Compound & Symmetry & System & Method & Remark & Result \\
\hline
InBN2 & P-4m2 & - & PW91 & - & electron effective mass 0.14 electron masses \\
Sn2CSi5 & No. 35 & -2.25% uniaxial strain along [010] & DFT-PBEsol & - & energy relative to the unstrained cell 3.973 meV/atom; uniaxial stress, positive in tension -2.844 GPa \\
NbReS4 & No. 187 & - & MS2 & - & density of states within about 0.2 eV of the Fermi level 0.703 states/eV per atom \\
SbAlAs2 & P3m1 & - & PET-OMat-S (machine-learned potential) & - & volume 28 Å³ per atom \\
ScAgS2 & No. 160 & - & PET-OMAD-S (machine-learned potential) & - & volume 20 Å³ per atom \\
W3TaO8 & P2/m & - & DFT-PBE & - & bulk modulus 278 GPa \\
BiCoO3 & R3c & -1% biaxial strain in the (0001) plane & DFT-PBEsol & - & volume 11 Å³ per atom \\
sodium tetrathioarsenate & No. 114 & +2.4% biaxial strain in the (100) plane & MACE-MPA-0 (machine-learned potential) & - & volume 24 Å³ per atom \\
ZrGeSi4N8 & No. 160 & - & PET-OMAD-S (machine-learned potential) & without LO-TO splitting & highest zone-center phonon 905 cm⁻¹ \\
In4GaAs2Sb3 & No. 8 & +1.5% biaxial strain in the (100) plane & DFT-PBEsol & - & lattice constant a 14.66 Å; lattice constant b 4.511 Å; lattice constant c 11.02 Å; density 5.537 g/cm³; mean distance to the nearest neighbour 2.641 Å; shortest distance from Sb to its first shell of neighbours 2.677 Å \\
PtPdSi2 & No. 9 & - & DFT-PBE & - & density of states within about 0.4 eV of the Fermi level 0.265 states/eV per atom; energy relative to the P21/m order 3.353 meV/atom \\
AuYH4 & No. 65 & at 4.5 GPa & PBE+D3(BJ) & - & lattice constant a 4.579 Å; lattice constant b 6.160 Å; lattice constant c 4.226 Å; density 8.078 g/cm³; mean distance to the nearest neighbour 1.702 Å \\